Formula & Space group & Theory & Electronic DOS in a window of about ±0.2 eV centered on the Fermi energy [states/eV per atom] \\
\hline
Au6AgAl2 & No. 69 & HSE06 & 0.228 \\